{"formula": "beta-Ge3N4", "sg": "P63/m", "case": "+3.6% uniaxial strain along [1-100]", "xc": "HSE06@PBE", "theoretical minimum direct energy gap [eV]": 3.345}
{"formula": "Sr₂TiNbO₆", "sg": "P4/mmm, #123", "xc": "DFT-r2SCAN", "enthalpy of formation [eV atom⁻¹]": -3.34}